Calculations on NiCo2Fe3 (P4/mmm) with MEAM (force field) yield a shear modulus (Hill average) of 65.73 GPa, a Young's modulus (Hill average) of 177.8 GPa, an elastic constant C11 of 228.4 GPa, an elastic constant C12 of 187.7 GPa, an elastic constant C13 of 189.7 GPa and an elastic constant C33 of 222.0 GPa. With PET-MAD-S 1.6 (machine-learned potential), we obtain for InGa2Sb3 (Imm2) a shear modulus (Hill average) of 25.80 GPa, a Young's modulus (Hill average) of 65.04 GPa, a Poisson's ratio (Hill average) of 0.260, a Vickers hardness (empirical estimate) of 3.896 GPa, a longitudinal speed of sound in a polycrystal of 3.785 km/s and a transverse speed of sound in a polycrystal of 2.154 km/s. Calculations on AgAu4 (C2/m) with EAM (force field) yield a shear modulus (Hill average) of 30.30 GPa and a Young's modulus (Hill average) of 85.28 GPa. Calculations on ZnAgYP2 (P3m1) with PET-MAD-S 1.6 (machine-learned potential) yield a shear modulus (Hill average) of 17.39 GPa, a Young's modulus (Hill average) of 48.84 GPa, an elastic constant C11 of 141.6 GPa, an elastic constant C12 of 63.00 GPa, an elastic constant C13 of 51.25 GPa and an elastic constant C33 of 148.6 GPa.